Within PBEsol, orthorhombic Cs₂MnS₂ (Ibam) (uniaxially strained by +0.75% along [001]) is found to have a largest Cs–ligand distance in the first coordination shell of 3.995 Å and a mean transverse strain ε_trans of -0.197 %.